Computed values

B3LYP-D4/C-PCM predicts that the first transition state in the aqueous cleavage of the B-N bond of B(NH2)(OH)-NHB(NH2)2 (a cluster model of boron nitride) by H3PO4 (3 further explicit waters, etchant at 1 mol/L, associative path; at this point: B-O forms and H transfer) has a B-N bond distance (bond to the leaving group) of 1.426 Å, an absolute value of the imaginary frequency of 132 cm^-1, an internuclear distance of the nascent B–O bond of 2.175 Å and an angle between the incoming and leaving groups at the reaction center of 106 degrees.